First-principles data

Within DFT-PBEsol, a neutral missing Cu atom (VCu) in Nb-Ru-Cu-Al compound NbRuCuAl (Pmmm) (supercell of 32 atoms) is found to have an electronic density of states near the Fermi level (within about 0.4 eV) of 0.569 states/eV per atom.

Within DFT (r2SCAN), a N atom occupying a C lattice site (NC) (site 2 of 6) in titanium tantalum aluminum carbide (TiTa7Al2C6) (P3m1) (16.7% N doping) is found to have an electronic density of states near the Fermi level (within about 0.4 eV) of 0.346 states/eV per atom.

ordered Zr0.5Hf0.5TaN (P4mm) was studied in DFT-PBEsol, where its electronic density of states near the Fermi level (within about 0.4 eV) equals 0.551 states/eV per atom.

An As atom occupying a S lattice site (AsS) in MoTaS2Se2 (P-6m2) (1 out of 8) was studied in rev-vdW-DF2, where its electronic density of states near the Fermi level (within about 0.4 eV) equals 0.418 states/eV per atom.

Within DFT-PBEsol, a Hg atom occupying an Au lattice site (HgAu) in Li-Au-Cd compound Li2AuCd (Fm-3m) (12.5% Hg doping) is found to have an electronic density of states near the Fermi level (within about 0.4 eV) of 0.289 states/eV per atom.

A neutral missing In atom (VIn) in Rb-Au-In compound RbAu4In2 (I4/mcm) (supercell of 28 atoms) was studied in DFT-PBEsol, where its electronic density of states near the Fermi level (within about 0.4 eV) equals 0.311 states/eV per atom.

A Sn atom occupying a Ga lattice site (SnGa) in ordered Ga0.5Al0.5P0.5Sb0.5 (R3m) (1 out of 7) was studied in DFT-PBE, where its electronic density of states near the Fermi level (within about 0.4 eV) equals 0.147 states/eV per atom.

A neutral missing Ti atom (VTi) in titanium aluminum nitride (Ti2AlN) (P6_3/mmc) (supercell of 32 atoms) was studied in DFT (LDA), where its electronic density of states near the Fermi level (within about 0.4 eV) equals 0.443 states/eV per atom.

barium tantalum oxide (BaTaO3) (Pm-3m) was studied in SCAN, where its electronic density of states near the Fermi level (within about 0.4 eV) equals 0.234 states/eV per atom.

Within rVV10, a neutral Mn self-interstitial (Mn_i) in Na2Mn2CS (P4mm) (supercell of 24 atoms) (remark: doubtful) is found to have an electronic density of states near the Fermi level (within about 0.4 eV) of 0.585 states/eV per atom, a spin polarization P close to the Fermi level of -12.47 %, a total spin moment m_s of the cell of 6.9 μ_B and a largest on-site spin moment of 1.662 μ_B.

Within DFT-PBEsol, a B atom occupying an O lattice site (BO) in silver oxide (AgO) (P4_2/mmc) (doped with 25% boron and biaxially strained by -0.8% in the (001) plane) (remark: doubtful: the average over energy may be far from the value at the Fermi level itself, and can even change the other way) is found to have an electronic density of states near the Fermi level (within about 0.4 eV) of 0.275 states/eV per atom.

The (10-10) face of tungsten nitride (WN) (P6_3mc) (7.6 Å thick layer) was studied in DFT-PBE, where its electronic density of states near the Fermi level (within about 0.4 eV) equals 0.591 states/eV per atom.